Q: What does HSE06 hybrid DFT give for a regular C-C bond with added F near the interface of SiO2 on the polar faces of 4H-SiC (model 4) (1.1 Å into the 4H-SiC from interface 1, the Si face, (0001), of 4H-SiC against SiO2) (remark: one site in one model; the passivant doesn't stay bonded at the defect; the defect moves or rebonds away from this site)?
A: The net spin moment of the cell at charge 0 is 1 μ_B, the F–H bond length, the shortest bond of the F atom, in charge state 0 is 0.938 Å, the IAO charge of the F atom, charge state 0 is -0.51 e and the maximum on-site spin moment from Hirshfeld partitioning, on C, charge state 0 is 0.57 μ_B.

Task: estimate the HSE06 hybrid DFT result for an O vacancy with added Cl near the interface of amorphous SiO2 on amorphous InGaZnO4 (model 2) (0.4 Å into the amorphous SiO2 from interface 1) (remark: one site in one model).
Answer: net spin moment of the cell at charge +1 0.00 μ_B, Cl–Si bond length, the shortest bond of the Cl atom, in charge state +1 2.116 Å and IAO charge of the Cl atom, charge state +1 -0.17 e

Task: estimate the HSE06 hybrid DFT result for an O vacancy with added S near the interface of amorphous Al2O3 on amorphous InGaZnO4 (0.2 Å into the amorphous InGaZnO4 from interface 1) (remark: one site in one model).
Answer: net spin moment of the cell at charge +3 1 μ_B, S–O bond length, the shortest bond of the S atom, in charge state +3 1.556 Å, IAO charge of the S atom, charge state +3 0.38 e and maximum on-site spin moment from Hirshfeld partitioning, on S, charge state +3 0.55 μ_B